{"formula": "monoclinic NiMgO2", "sg": "C2/m, no. 12", "case": "-0.75% biaxial strain in the (001) plane", "xc": "r²SCAN+rVV10", "total magnetic moment per atom [μB per atom]": 0.50}